Simulation summary

[revTPSS] BaLa2Se3 (P-3m1, No. 164): density of states within about 0.2 eV of the Fermi level = 0.457 states/eV per atom